formula	space group	system	method	remark	surface energy [J/m²]
orthorhombic InGa<sub>2</sub>P<sub>3</sub>	No. 44	(010) surface plane, film thickness 5.9 Å	GGA-PBE	doubtful: it includes the strain energy of another functional's geometry	0.76
MnFeTe2	P-3m1	(10-10) surface, 3.5 Å film	AM05	doubtful: it includes the strain energy of another functional's geometry	0.69
monoclinic NaMnF<sub>4</sub>	No. 14	(001) surface plane, film thickness 11.2 Å	MACE-MPA-0 (machine-learned potential)	-	0.41
tetragonal silicon ditelluride (SiTe<sub>2</sub>)	No. 122	(110) surface plane, film thickness 11.1 Å	GGA-PBE	doubtful: it includes the strain energy of another functional's geometry	0.37